Hg2AuCu (P4/mmm) was studied in r2SCAN meta-GGA, where its density equals 15.20 g/cm³, its mean distance to the nearest neighbour equals 2.908 Å, its mean distance from Au to its 12 nearest neighbours equals 2.950 Å and its mean distance from Hg to its 12 nearest neighbours equals 2.950 Å.